Calculated properties

Within PBEsol, the WCo5Al4(110) surface (space group #123) (3.9 Å slab) is found to have a surface energy per unit area of 2.58 J/m^2. The (100) surface plane of NbAsO5 (niobium oxide arsenate) (space group #85) (16.5 Å slab) was studied in r2SCAN+D3(BJ)-ATM+SOC (remark: doubtful: it includes the strain energy of another functional's geometry), where its surface energy per unit area equals 1.30 J/m^2. Within PET-MAD-S 1.6 (machine-learned potential), the Ca3Ag2Zn(101) surface (space group #123) (10.3 Å slab) is found to have a surface energy per unit area of 0.87 J/m^2. Within PBEsol, the Ni3In4(110) surface (space group #12) (3.9 Å slab) is found to have a surface energy per unit area of 1.21 J/m^2. the Nb2Co7(001) surface (space group #12) (5.8 Å slab) was studied in HSE06 (remark: doubtful: it includes the strain energy of another functional's geometry), where its surface energy per unit area equals 2.16 J/m^2. Within EAM (force field), the (110) surface of Au3Cu (space group Pmmm) (4.1 Å film) is found to have a surface energy per unit area of 1.48 J/m^2. Within mBEEF, the Sr2Ag2In(010) surface (space group #15) (12.2 Å slab) (remark: doubtful: it includes the strain energy of another functional's geometry) is found to have a surface energy per unit area of 0.67 J/m^2. the double perovskite Sc2MnNiO6(010) surface (5.3 Å slab) was studied in HSE06 (remark: not the ground state), where its surface energy per unit area equals 1.53 J/m^2. Within r2SCAN, the Hf2MoZn2(100) surface (space group #65) (7.3 Å slab) is found to have a surface energy per unit area of 2.02 J/m^2. The (010) surface of RaMg2S3 (space group Immm) (7.8 Å film) was studied in r2SCAN, where its surface energy per unit area equals 0.50 J/m^2. Within LDA, the Ag3Cu4(100) surface (space group #139) (4.2 Å slab) (remark: doubtful: it includes the strain energy of another functional's geometry) is found to have a surface energy per unit area of 1.90 J/m^2. the Cs2HgSnTe4(100) surface (space group #121) (4.5 Å slab) was studied in HSE06, where its surface energy per unit area equals 0.15 J/m^2. Within PET-MAD-S 1.6 (machine-learned potential), the Ca2NbN3(001) surface (space group #15) (10.5 Å slab) is found to have a surface energy per unit area of 1.56 J/m^2. the MnAu2Ag6(001) surface (space group #12) (12.1 Å slab) was studied in PET-OMat-S (machine-learned potential), where its surface energy per unit area equals 0.78 J/m^2. the Ti2AlC(11-20) surface (space group #160) (7.6 Å slab) was studied in r2SCAN+D3(BJ)-ATM, where its surface energy per unit area equals 2.76 J/m^2. Within PBEsol, the Ca2PtAu(110) surface (space group #123) (12.4 Å slab) is found to have a surface energy per unit area of 0.80 J/m^2. the Cr3Mn4(101) surface (space group #139) (8.2 Å slab) was studied in r2SCAN+rVV10, where its surface energy per unit area equals 3.96 J/m^2. the RuCoCu(10-10) surface (space group #164) (6.7 Å slab) was studied in HSE06 (remark: doubtful: it includes the strain energy of another functional's geometry), where its surface energy per unit area equals 2.20 J/m^2. the Mg3YZn3(0001) surface (space group #176) (6.8 Å slab) was studied in PBEsol, where its surface energy per unit area equals 1.03 J/m^2. The (110) surface of Mg3AgCu2 (space group P4/mmm) (8.8 Å film) was studied in MACE-MPA-0 (machine-learned potential), where its surface energy per unit area equals 0.84 J/m^2. the TaVWSi6(100) surface (space group #42) (9.1 Å slab) was studied in HSE06 (remark: doubtful: it includes the strain energy of another functional's geometry), where its surface energy per unit area equals 2.37 J/m^2. the IrPd2Te6(10-10) surface (space group #162) (18.5 Å slab) was studied in PBEsol, where its surface energy per unit area equals 0.74 J/m^2. The (100) surface of Ta8Ag (space group I4/mmm) (9.6 Å film) was studied in PET-OMAD-S (machine-learned potential), where its surface energy per unit area equals 3.04 J/m^2. Within HSE06, the (100) surface plane of NiBi (nickel bismuthide) (space group #63) (7.4 Å slab) (remark: doubtful: it includes the strain energy of another functional's geometry) is found to have a surface energy per unit area of 0.84 J/m^2.